formula, case, theory, remark, result
one Re atom on a substrate-free 1H-WS2 single layer with an isolated S vacancy in the upper atomic plane of S, -, RPBE on r2SCAN+rVV10 geometries, the same calculation in r2SCAN+rVV10 missed its lab check; a second code binds it more weakly, "binding energy (at its deepest site, against the free atom, positive if bound) 3.52 eV; energy relative to the free atom (at the transition state for passing through) 0.51 eV"
AlMe2Cl adsorbed on bare ZrN(100), "coverage 0.73 per nm², intact", r2SCAN+rVV10, -, net Bader charge on the adsorbate -0.05 e; work function change on adsorption 0.32 eV